DFT (PBEsol) gives PdAuSn4 [No. 123] a bulk modulus B of 86 GPa.
PET-OMAD-S (machine-learned potential) predicts that ordered Rb0.5Na0.5TlBr0.5Cl1.5 [No. 6] has a bulk modulus B of 17 GPa.
MACE-MPA-0 (machine-learned potential) gives ordered ScSe0.5S0.5 [No. 166] a bulk modulus B of 82 GPa.
MACE-MPA-0 (machine-learned potential) predicts that SrLu2S4 [No. 227] has a bulk modulus B of 58 GPa.
HSE06 hybrid DFT gives SrPdCuGe2 [I-4m2] a bulk modulus B of 81 GPa.
DFT (PBEsol) gives Na4PdPtH4 [No. 65] a bulk modulus B of 30 GPa.
PET-OMat-S (machine-learned potential) predicts that YScSeS [Cm] has a bulk modulus B of 84 GPa.
DFT (PBEsol) gives Cs2AuBr [No. 166] a bulk modulus B of 11 GPa.
DFT (PBEsol) predicts that Y2O2Te [P-3m1] has a bulk modulus B of 106 GPa.
PET-OMat-S (machine-learned potential) predicts that BaPt4Cd [No. 216] has a bulk modulus B of 120 GPa.
DFT (PBEsol) predicts that Ba3SiO [No. 74] has a bulk modulus B of 42 GPa.
DFT (PBEsol) predicts that Sc2P [P4/nmm] has a bulk modulus B of 101 GPa.
DFT (PBEsol) gives ZrSc5C3 [Cm] a bulk modulus B of 92 GPa.
DFT (PBEsol) gives Ni4AgIn [No. 65] a bulk modulus B of 171 GPa.
PET-OMat-S (machine-learned potential) gives BaPtSO6 [P312] a bulk modulus B of 107 GPa.
DFT (PBEsol) predicts that Ti3Pt4 [No. 139] has a bulk modulus B of 196 GPa.
PET-OMAD-S (machine-learned potential) gives ordered CoSn0.25Si1.75 [No. 215] a bulk modulus B of 160 GPa.
MACE-MPA-0 (machine-learned potential) gives Sr2ZnO2ClBr [No. 107] a bulk modulus B of 34 GPa.
SevenNet-0 (machine-learned potential) predicts that CdB2PbO6 [R-3] has a bulk modulus B of 98 GPa.
MACE-MPA-0 (machine-learned potential) predicts that TiNbMo3 [R3m] has a bulk modulus B of 234 GPa.
DFT-LDA predicts that CuIn3P2S2 [No. 115] has a bulk modulus B of 74 GPa.
PET-OMat-S+D3(BJ) (machine-learned potential) gives NaGeP [P3m1] a bulk modulus B of 41 GPa.
HSE06 hybrid DFT gives Hf3TaC [No. 221] a bulk modulus B of 163 GPa.
PET-OMAD-S (machine-learned potential) predicts that Sr6Te5Se [No. 12] has a bulk modulus B of 35 GPa.
BEEF-vdW predicts that MoNiAl2 [No. 225] has a bulk modulus B of 155 GPa.
PET-OMat-S (machine-learned potential) predicts that MgY2GeO6 [No. 148] has a bulk modulus B of 123 GPa.
DFT-LDA gives Ba2ZrPtO6 [No. 225] a bulk modulus B of 191 GPa.
PET-OMAD-S+D3(BJ) (machine-learned potential) predicts that YTeI [No. 59] has a bulk modulus B of 28 GPa.
MACE-MPA-0 (machine-learned potential) gives Pd6Ag3AuSn2 [No. 8] a bulk modulus B of 118 GPa.
r2SCAN meta-GGA predicts that half-Heusler ScPtSn has a bulk modulus B of 119 GPa.
DFT (PBEsol) gives ordered CaCuSb0.5As0.5 [No. 187] a bulk modulus B of 63 GPa.
PET-OMAD-S (machine-learned potential) predicts that AlB2-type YB2 [P6/mmm] has a bulk modulus B of 154 GPa.